{"formula": "Pb3HfNb2O9", "sg": "Cmmm", "case": "+2.4% biaxial strain in the (001) plane, other dimensions held", "xc": "DFT (PBEsol)", "DOS within ~0.4 eV of E_F [states/eV per atom]": 0.321, "mean biaxial stress (tension positive) [GPa]": 9.392}
{"formula": "Fe2B", "sg": "I4/mcm", "case": "spins ferromagnetic", "xc": "DFT (LDA)", "remark": "doubtful", "DOS within ~0.4 eV of E_F [states/eV per atom]": 1.087}
{"formula": "Pb₃ZrNb₂O₉", "sg": "P4/mmm", "case": "biaxially strained by -1% in the (001) plane", "xc": "DFT (PBEsol)", "DOS within ~0.4 eV of E_F [states/eV per atom]": 0.291, "elastic strain energy [meV/atom]": 3.653, "mean biaxial stress (tension positive) [GPa]": -4.058}
{"formula": "W₅MoN₆", "sg": "P6̄m2", "case": "at a pressure of 20 GPa", "xc": "DFT (LDA)", "DOS within ~0.4 eV of E_F [states/eV per atom]": 0.464}
{"formula": "Chevrel phase Mo₆CaS₈", "case": "+1.6% uniaxial strain parallel to [0001]", "xc": "rev-vdW-DF2", "remark": "doubtful", "DOS within ~0.4 eV of E_F [states/eV per atom]": 0.452}
{"formula": "MnFe₂Pt₄Ni₅", "sg": "Pmmm", "case": "uniaxial [100] strain of +2%, laterally clamped", "xc": "DFT (PBEsol)", "DOS within ~0.4 eV of E_F [states/eV per atom]": 0.882, "spin polarisation near the Fermi level [%]": -33.29, "maximum spin magnetic moment on a single atom [μ_B]": 3.448, "elastic strain energy [meV/atom]": 4.715, "uniaxial stress σ (positive in tension) [GPa]": 6.048}
{"formula": "Ta₂NbN₃", "sg": "Imm2", "case": "ordered Imm2 structure with 42% unlike-atom pairs", "xc": "DFT (PBEsol)", "DOS within ~0.4 eV of E_F [states/eV per atom]": 0.081, "E − E(Imm2 order, 50% unlike pairs) [meV/atom]": -0.509}
{"formula": "LuBa2Cu3O6", "sg": "P4/mmm", "xc": "DFT (r2SCAN)", "remark": "doubtful: the average over energy may be far from the value at the Fermi level itself, and can even change the other way", "DOS within ~0.4 eV of E_F [states/eV per atom]": 0.360}
{"formula": "Hf3Al3C5", "sg": "P63/mmc", "xc": "revPBE", "DOS within ~0.4 eV of E_F [states/eV per atom]": 0.083}
{"formula": "VWO5", "sg": "Pmn21", "case": "-2.4% biaxial strain in the (001) plane", "xc": "LAK", "DOS within ~0.4 eV of E_F [states/eV per atom]": 0.135, "spin polarisation near the Fermi level [%]": 73.73, "maximum spin magnetic moment on a single atom [μ_B]": 0.891}
{"formula": "WHfSe₄", "sg": "Pmn2₁", "xc": "PBEsol+SOC", "DOS within ~0.4 eV of E_F [states/eV per atom]": 0.519}
{"formula": "Fe₇Co₃Pd₃Ni", "sg": "P4mm", "case": "biaxially strained by +2.4% in the (001) plane", "xc": "DFT (PBE)", "remark": "doubtful: the average over energy may be far from the value at the Fermi level itself, and can even change the other way", "DOS within ~0.4 eV of E_F [states/eV per atom]": 0.955, "spin polarisation near the Fermi level [%]": -69.00}
{"formula": "WSnGe₂O₈", "sg": "P2/m", "xc": "DFT (PBE)", "DOS within ~0.4 eV of E_F [states/eV per atom]": 0.198}
{"formula": "Al2B4N5Sb", "sg": "Cm", "xc": "rev-vdW-DF2", "remark": "doubtful: the cells may differ in a second way, such as a distortion that only some of them made, so their differences needn't come from the stated change", "DOS within ~0.4 eV of E_F [states/eV per atom]": 0.092}
{"formula": "Cr₅Te₈", "sg": "C2/m", "case": "biaxially strained by -1% in the (001) plane", "xc": "DFT (PBE)", "DOS within ~0.4 eV of E_F [states/eV per atom]": 0.323, "spin polarisation near the Fermi level [%]": 18.31, "maximum spin magnetic moment on a single atom [μ_B]": 3.300}
{"formula": "Ir₅Sn₇", "sg": "I4mm", "xc": "LAK", "remark": "doubtful", "DOS within ~0.4 eV of E_F [states/eV per atom]": 0.301}
{"formula": "Ti4Nb4C5", "sg": "Cm", "xc": "DFT (r2SCAN)", "DOS within ~0.4 eV of E_F [states/eV per atom]": 0.433}
{"formula": "TiNb₇N₈", "sg": "Cmmm", "xc": "revTPSS", "DOS within ~0.4 eV of E_F [states/eV per atom]": 0.443}
{"formula": "FeCr₂O₄", "sg": "Fd3̄m", "case": "+2% equibiaxial strain in (001), other strain components zero", "xc": "r2SCAN+rVV10", "remark": "doubtful", "DOS within ~0.4 eV of E_F [states/eV per atom]": 0.388, "spin polarisation near the Fermi level [%]": 99.53}
{"formula": "HfTiSi₂", "sg": "Pmm2", "xc": "AM05", "DOS within ~0.4 eV of E_F [states/eV per atom]": 0.483}
{"formula": "MgAg₂", "sg": "Immm", "xc": "DFT (r2SCAN)", "DOS within ~0.4 eV of E_F [states/eV per atom]": 0.287}
{"formula": "CrPt2B3", "sg": "Amm2", "case": "on the lattice of CrNi2B3", "xc": "SCAN", "DOS within ~0.4 eV of E_F [states/eV per atom]": 0.385}
{"formula": "ReVS4", "sg": "P-3m1", "xc": "PBE+D3(BJ)", "DOS within ~0.4 eV of E_F [states/eV per atom]": 0.676, "spin polarisation near the Fermi level [%]": -6.24, "maximum spin magnetic moment on a single atom [μ_B]": 0.547}
{"formula": "Hf₂Mo₂Se₅Te₃", "sg": "P3m1", "xc": "PBE+D3(BJ)", "DOS within ~0.4 eV of E_F [states/eV per atom]": 0.402}